crystal, symmetry, case, method, remark, CQ(⁹⁵Mo) [MHz]
rutile titanium dioxide, -, "Mo-for-Ti substitution, charge +1, spin 1/2, about Cs symmetry, nucleus: Mo with 6 O at 1.79 to 2.09 Å, part of the defect and with the most spin", PBEsol on HSE06 geometries, not checked against measurements; its structure isn't quite that of the measured centre, -3.32
tetragonal SrTiO3, I4/mcm, "Mo on Ti's site, charge 0, spin 1, about C4h symmetry, nucleus: Mo with 6 O at 1.96 to 2.02 Å, part of the defect and with the most spin", DD-PBE0 on HSE06 geometries, not checked against measurements; some of the distortion may be the host's own, 2.89